{"compound": "4H-carborundum", "system": "Si monovacancy paired with a P-for-Si substitution, charge-state-specific ground-state geometry", "method": "HSE06", "remark": "the spin is unsure; not checked against measurements", "lowest eigenvalue of the elastic dipole tensor in charge state 0 (positive for lattice expansion) [eV]": -1.8, "middle principal value of the elastic dipole tensor P_ij at q = 0 (positive = expands the crystal) [eV]": -0.3, "largest principal value of the elastic dipole tensor in charge state 0 (positive for lattice expansion) [eV]": 0.9}
{"compound": "short-circuited TiN(111)/Pca2_1-Hf0.5Zr0.5O2(001)/TiN(111) heterostructure with each electrode terminated by its Ti plane", "system": "8 cation planes thick, ordered alloy, rock-salt TiN strained to fit the film, abrupt single-domain model, polarization counted from cubic fluorite, with 1/2 O removed and 1/2 F added for each outermost cation at its top interface, at the top electrode", "method": "RPBE on r²SCAN+rVV10 geometries", "remark": "the same calculation in r2SCAN+rVV10 missed its lab check; includes any change in the interface's bonding", "n-type Schottky barrier for P away from the electrode relative to P toward it [eV]": 0.12}
{"compound": "a-In–Ga–Zn–O with cation ratio In:Ga:Zn = 1:4:1", "system": "Zn atom (bonded to 4 O; 3.17 Å from the defect) at an O vacancy holding two H (charge 0; as two H on metals; the missing O was bonded to 1 In, 1 Ga and 1 Zn; nearest metals Zn at 2.1 Å, Ga at 2.2 Å, In at 2.6 Å, Ga at 2.8 Å and Zn at 3.1 Å)", "method": "HSE06 on r²SCAN geometries", "remark": "such values missed their lab check; a learned potential made the glass", "⁶⁷Zn quadrupole coupling constant (C_Q) [MHz]": 31.2}
{"compound": "single Mg impurity on a subsurface Ni site 4.0 Å deep in ferromagnetic Ni(111)", "method": "RPBE on rescaled rev-vdW-DF2 geometries", "remark": "the same calculation in rev-vdW-DF2 missed its lab check on pure metals", "substitution energy ΔE_sub (Mg source: solid Mg, Ni sink: bulk ferromagnetic Ni) [eV]": -0.08}
{"compound": "indium gallium zinc oxide", "space_group": "P2/m, No. 10", "system": "Zn monovacancy paired with an Al-for-Ga substitution, ordered cations, spin moment of 1 μB in the -1 charge state and 0 μB in the -2 charge state", "method": "HISS", "remark": "one charge is never the lowest (negative U); the carrier changes its orbital on the way; from an extrapolated curve; such barriers missed their lab check, and real ones can be far lower", "classical h⁺ capture barrier (CCD curve crossing, q_initial = -2) [eV]": 0.02}
{"compound": "(010)-oriented β-Ga2O3 with a hydroxylated surface, 5.8 terminal and 5.8 bridge-bonded OH per nm²", "system": "reaction O-SnCl3* + H2O → O-SnCl2(OH)* + HCl (co-reactant's ligand exchange; following O-H* + SnCl4 → O-SnCl3* + HCl; the grafted Sn is bonded to one O and two OH of the surface), 1.37 nm² surface cell", "method": "RPBE//r²SCAN+rVV10", "remark": "r2SCAN+rVV10 missed its lab check on barriers; a higher saddle may lie on the way; the barrier may be largely the molecule's release from another site; the saddle covers only part of the step", "activation barrier relative to the adsorbed state [eV]": 0.70, "transition state energy with respect to the isolated reactants [eV]": 0.61, "overall kinetic barrier for reaction and desorption (largest cumulative climb between any state and a later one) [eV]": 0.70}
{"compound": "WNi4", "space_group": "I4/m, No. 87", "method": "RPBE + Boltzmann transport", "remark": "the same calculation in r2SCAN missed its lab check", "a-axis phonon-limited resistivity at 673 K [μΩ·cm]": 80.7, "ρ_ph along the c axis at 673 K [μΩ·cm]": 51.5, "ρ_ph,avg at 673 K (average over directions) [μΩ·cm]": 67.9}
{"compound": "HfAl", "space_group": "Cmcm, No. 63", "system": "Hf monovacancy paired with C at an interstitial site", "method": "r²SCAN + defect scattering theory", "remark": "not checked against measurements; only metastable, as the same atoms are lower as a pair", "orientationally averaged specific residual resistivity (dilute limit) [μΩ cm per at.%]": 48.2, "specific residual resistivity along the a axis (dilute limit) [μΩ cm per at.%]": 20.8, "Δρ_0,b/c in the dilute limit [μΩ cm per at.%]": 71.8, "c-axis residual resistivity per atomic percent in the dilute limit [μΩ cm per at.%]": 52.1}
{"compound": "metallic silver", "space_group": "Fm-3m, No. 225", "system": "In-Mn complex formed by replacing two Ag atoms with one In and one Mn, separated by 4.11 Å, their lattice sites by 4.11 Å, 4 host atoms adjacent to both, 108-site supercell", "method": "PBEsol on rescaled r²SCAN geometries", "remark": "the same calculation in r2SCAN missed its lab check on indium's pairs in Cu and Ag", "binding energy E_b (positive values indicate an attractive interaction) [eV]": -0.009}
{"compound": "hafnium(IV) oxide", "system": "Hf primary knock-on atom (PKA), monoclinic P2_1/c baddeleyite structure with a < b < c and β = 99°, CN = 7 (O), 192-atom cell, 0 K, knock-on direction [0.39 -0.19 -1], 57° off aiming at a bonded neighbour, line of flight 1.2 Å from the O atom 3.5 Å in front, one MD trajectory after a 42.8 eV recoil", "method": "r²SCAN molecular dynamics", "remark": "may be off, as a trajectory didn't conserve energy well", "potential energy relative to the perfect crystal at 9.58 fs [eV]": 3.30, "potential energy relative to the perfect crystal at 12.94 fs [eV]": 4.50, "potential energy relative to the perfect crystal at 18.12 fs [eV]": 5.44, "potential energy relative to the perfect crystal at 27.06 fs [eV]": 6.20, "potential energy relative to the perfect crystal at 41.68 fs [eV]": 13.86, "potential energy relative to the perfect crystal at 60.88 fs [eV]": 25.12}
{"compound": "amorphous ternary oxide containing indium and gallium in a mole ratio of 1 to 5", "system": "Ga atom (bonded to 4 O; 2.69 Å from the defect) at an O vacancy with two H 4.2 and 7.2 Å away (charge +2; as one H on metal and a hydroxyl; the missing O was bonded to 3 Ga; the metals nearest to the vacant site are Ga at 1.9 Å, Ga at 2.2 Å, Ga at 2.3 Å, Ga at 3.0 Å and Ga at 3.0 Å)", "method": "r2SCAN", "remark": "such values missed their lab check; a learned potential made the glass", "nuclear quadrupole coupling constant C_Q of ⁷¹Ga [MHz]": 10.9, "quadrupole asymmetry parameter η": 0.72}
{"compound": "rearranged configuration of the OH-covered amorphous Ta2O5 surface after exchange of 0.8 OH groups per nm² for Br", "system": "1.27 nm² surface cell", "method": "r²SCAN+rVV10", "remark": "one patch of a glass that a learned potential made; the starting surface has a lower form", "back-bond scission count per cell": 0}
{"compound": "Y in place of Hf at the 180° domain wall on (010) in polar orthorhombic (Pca21) HfO2", "system": "with the tetragonal pattern kept and the polar layers in register, at -2% biaxial strain across the polar axis, charge -1, defect at (0, 0, 0) of the non-polar parent's cell, one defect per 52 Å² of wall", "method": "r²SCAN on r²SCAN+rVV10 geometries", "remark": "not checked against measurements; uncorrected for its images' field, which can attract the wall", "defect energy offset between the two domains, magnitude [eV]": 0.001}
{"compound": "initially unpassivated copper (100) surface with fluorine adsorbed to an areal density of 3.9 atoms/nm²", "system": "removal of one surface atom as CuF2(g), 1.01 nm² surface cell", "method": "rev-vdW-DF2//r²SCAN+rVV10", "remark": "not checked against measurements; an upper bound", "removal energy at the easiest site found, with any ligands taken from the surface [eV]": 3.70}
{"compound": "B4 zinc monoxide", "system": "Pt at an interstitial site", "method": "r2SCAN", "remark": "the spin is unsure; a lower state may be missing", "unpaired-spin count for q = +4": 0.0, "unpaired-spin count for q = +2": 0.0, "unpaired-spin count for q = +1": 1, "unpaired-spin count for q = 0": 0.0, "m_loc(Pt), q = +1, PAW-sphere projection [μ_B]": 0.59}
{"compound": "added chlorine atom in amorphous Ta50C25N25", "system": "for 50% equilibrium filling of the most stable site under ideal Cl2 gas, averaged over the simulated samples", "method": "RPBE on rescaled r²SCAN geometries", "remark": "not checked against measurements; a site's energy may be too low, if the glass itself settled; a most stable site has a host atom moved to another place, and a lower one may have been missed; the glass itself settled at a site, which makes this unsure; a learned potential made the glass", "log10 of the gas pressure in bar at 25 °C": 3.4, "log10 of the gas pressure in bar at 100 °C": 4.6, "log10 of the gas pressure in bar at 400 °C": 6.6}
{"compound": "isolated slab with 6 metal-atom layers built from bulk P21/c Hf0.5Zr0.5O2 in the (001) orientation", "system": "2 HF adsorbed on each side of the slab per 27 Å² cell, alternating Hf and Zr cation planes", "method": "r²SCAN+rVV10", "remark": "the same calculation in HSE06 missed its lab check; sensitive to the arrangement of H; the k-mesh can miss a band edge", "E_vac − E_VBM(bulk) on the side with the lower vacuum level [eV]": 7.44}
{"compound": "gas-phase dissociation P(SiMe3)Cl2 → P(SiMe3)Cl + Cl", "method": "ωB97M-V//ωB97X-D3(BJ)", "remark": "not checked against measurements", "energy required to break the bond at T = 0 K [eV]": 3.45}
{"compound": "a-In–Ga–Zn–O with cation ratio In:Ga:Zn = 10:1:1", "system": "In atom (bonded to 6 O; to 5 O without the defect; 2.98 Å from the defect) at an O vacancy holding two H (charge +2; as one H on metal and a hydroxyl; the missing O was bonded to 3 In and 1 Ga; nearest metals Ga at 1.8 Å, In at 2.2 Å, In at 2.5 Å, In at 2.8 Å and In at 3.6 Å)", "method": "r2SCAN", "remark": "such values missed their lab check, which had only other elements; a learned potential made the glass; includes a lasting rearrangement of the glass; the sign means little, as η is near 1", "nuclear quadrupole interaction constant C_Q(¹¹⁵In) [MHz]": -202, "quadrupole asymmetry parameter η": 0.91}
{"compound": "Si diffusion along the Σ17 (530)[001] symmetric tilt grain boundary in bcc W", "method": "PBEsol", "remark": "the same calculation in r2SCAN missed its lab check", "activation energy for diffusion along [001] (including any defect formation energy) [eV]": 2.05, "activation energy for diffusion along [3-50] (including any defect formation energy) [eV]": 3.15}
{"compound": "α-quartz germanium(IV) oxide", "system": "P-for-Ge substitution, charge +1, C2 symmetry, local vibrational mode: the highest of 9", "method": "r2SCAN", "remark": "its lab check passed, but had no case like this", "mode frequency (harmonic) [cm-1]": 1088}
{"compound": "isolated slab with 6 metal-atom layers built from bulk P21/c HfO2 in the (001) orientation", "system": "2×1, no adsorbates, 1 Ca_Hf + 1 V_O / 53 Å², dopants in the outermost cation layer", "method": "r²SCAN+rVV10", "remark": "not checked against measurements", "average bond-vector change from doping in cation layer 1, counting from the doped side [angstrom]": 0.71, "average bond-vector change from doping in cation layer 2, counting from the doped side [angstrom]": 0.17, "average bond-vector change from doping in cation layer 3, counting from the doped side [angstrom]": 0.06, "average bond-vector change from doping in cation layer 4, counting from the doped side [angstrom]": 0.03, "average bond-vector change from doping in cation layer 5, counting from the doped side [angstrom]": 0.01, "average bond-vector change from doping in cation layer 6, counting from the doped side [angstrom]": 0.01}
{"compound": "Si-terminated C49-TiSi2(021) surface with one Si atom 0.3 Å below it replaced by Mg", "system": "a shortest, c intermediate, b longest axis", "method": "RPBE on rescaled rev-vdW-DF2 geometries", "remark": "the same calculation in rev-vdW-DF2 missed its lab check on pure metals; the real surface would probably be partly covered by its own adatoms", "substitutional formation energy E_form (Mg supplied by solid magnesium, Si removed to solid silicon) [eV]": 0.20, "segregation energy ΔE_seg referenced to a like site 5.1 Å beneath the surface (negative values favour this site) [eV]": -0.94}
{"compound": "gas-phase dissociation Ga(OH)(Me-amd)2 → Ga(Me-amd)2 + OH", "system": "Me-amd: N,N'-dimethylacetamidinato", "method": "ωB97M-V//ωB97X-D3(BJ)", "remark": "not checked against measurements", "energy required to break the bond at T = 0 K [eV]": 4.60}